Calculated properties

We ran r2SCAN meta-GGA on Ga4As3P (No. 215) and found that its me* is 0.08 m_0. In the lab, GaP0.25As0.75 (alloy, F-43m) shows an electron mass of 0.15 m_e (5.7e+18 carriers per cm³, 300 K, n-type, reflectivity and Faraday rotation).

We ran r²SCAN+U on NaCoPO4 (Pnma) and found that its convex hull distance ΔE_hull is 0.0 meV per atom and its crystal density is 3.90 g/cm³.

We ran r²SCAN+U on CaCo2O4 (No. 62) and found that its electron DOS effective mass is 3.6 m_0, its effective conduction band density of states (300 K) is 1.7e+20 cm^-3, its spacing of the two lowest CBs is 0.00 eV, its valence-band hole effective mass is 5.8 m_0, its m*_DOS,h is 4.9 m_0 and its effective density of states in the valence band at room temperature is 2.7e+20 cm^-3.

When Sc9HfIn2 (P4/mmm) is calculated with r2SCAN meta-GGA, the magnitude of e²qQ/h at the In site is 64.6 MHz and the highest zero-field quadrupole resonance frequency of the In nuclei is 10.8 MHz.

We ran r²SCAN+rVV10 on K3La2PuS6 (No. 12) and found that its Pu magnetic moment is 4.74 μB.

When Mg2Sb (P4/nmm) is calculated with r2SCAN meta-GGA, the perceptual lightness L* is 72, the CIELAB a* is 6, the b* (CIELAB color) is -4 and the C* (CIELAB color) is 8.

We ran r2SCAN meta-GGA on Ti4AgSi4 (No. 12) and found that its stiffness matrix element C11 is 285 GPa, its stiffness matrix element C12 is 98.8 GPa, its stiffness matrix element C13 is 70.6 GPa, its stiffness matrix element C22 is 224 GPa, its stiffness matrix element C23 is 111 GPa and its stiffness matrix element C33 is 257 GPa.

We ran r²SCAN+U+rVV10 on double perovskite Cs2AgCrBr6 and found that its E(VB) − E(VB−1) in the spin channel of the valence-band maximum is 0.00 eV.